1. Magnéli phase V9O17, (001)-oriented surface, O-terminated, with V2O, O and O beneath: DFT (r2SCAN) work function 4.4 eV